Compound, Symmetry, System, Theory, Result
HfZr2N, Cmc21, -, DFT-r2SCAN, E_form -1.04 eV atom⁻¹
Cr₂GaC MAX phase(10-10), No. 194, spin-paired calculation, DFT-r2SCAN, γ_surf 1.86 J/m²
Ni2Te3O8, C2/c, (111) surface, the study of adsorption in HSE06 (starting from r2SCAN's structures), HSE06 adsorption energy of CO 0.19 eV; HSE06 adsorption energy of H₂O -0.64 eV; CO adsorption energy minus H₂O adsorption energy with the HSE06 hybrid functional 0.83 eV
AcAg, No. 221, -, DFT-r2SCAN, density 9.00 g/cc; formation energy with respect to competing phases 11 meV atom⁻¹; E_coh per atom 3.47 eV atom⁻¹; DOS at the Fermi level 0.54 per eV per atom
ScSbO₄, No. 65, -, DFT-r2SCAN, modulus of rigidity 100 GPa; E 256 GPa
Ti4InC2, Cmcm, -, DFT-r2SCAN, Wulff shape elongation 1.05; Wulff shape flatness 1.002; fractional area of the dominant set of symmetry-equivalent faces on the Wulff polyhedron 40 %; ⟨γ⟩_Wulff 1.87 J/m²; E_form (5 nm NP) -0.441 eV atom⁻¹; degree of sphericity of the equilibrium crystal habit 0.91
Ga₄TiO₈, No. 12, point defect Pᵢ, "r2SCAN, against HSE06's band edges", acceptor charge transition level referenced to the VBM 3.73 eV
Mo3Zn3N, Fd-3m, (311) surface, DFT-PBEsol, γ_surf 2.36 J/m²